Simulation summary

According to DFT (r2SCAN), Al5CuTi (R3m) has an average DOS within approximately ±0.4 eV of the Fermi level of 0.553 states/eV per atom.
According to DFT (PBEsol), Ge substituting for Al in WZnAl2 (I4/mmm) (1 in 18) has an average DOS within approximately ±0.4 eV of the Fermi level of 0.171 states/eV per atom.
According to AM05, Sn_Te in moncheite (PtTe2) (site fraction 1/18) has an average DOS within approximately ±0.4 eV of the Fermi level of 0.383 states/eV per atom.
According to hybrid DFT (HSE06), GaAg3Mg4 (P4/mmm) has an average DOS within approximately ±0.4 eV of the Fermi level of 0.274 states/eV per atom.